Within HSE, Ta2MoGa (P4/mmm, no. 123) is found to have a density of states within about 0.2 eV of the Fermi level of 0.436 states/eV per atom. CoInSi (P21/m) was studied in HISS, where its density of states within about 0.2 eV of the Fermi level equals 0.356 states/eV per atom. Ag3BiSe4 (I-42m, no. 121) was studied in r²SCAN, where its density of states within about 0.2 eV of the Fermi level equals 0.499 states/eV per atom. Within GGA-PBEsol, BaSrZn4 (Imm2) is found to have a density of states within about 0.2 eV of the Fermi level of 0.611 states/eV per atom, a shear modulus (Hill average) of 12.80 GPa, a Young's modulus (Hill average) of 34.43 GPa, a Drude plasma energy (mean over directions) of 3.328 eV, a resistivity times mean free path, ρλ (mean over directions) of 21.66 10⁻¹⁶ Ω m² and a Poisson's ratio (Hill average) of 0.345.